Ag2MgGeTe4 [I-42m]; HSE06 + spin-orbit coupling; Seebeck coefficient S_a of the undoped material at 300 K -536 uV/K; Seebeck coefficient S_a of the undoped material at 600 K -258 uV/K; Seebeck coefficient S_a of the undoped material at 900 K -137 uV/K; intrinsic c-axis thermopower at 300 K -654 uV/K; intrinsic c-axis thermopower at 600 K -192 uV/K; intrinsic c-axis thermopower at 900 K -2 uV/K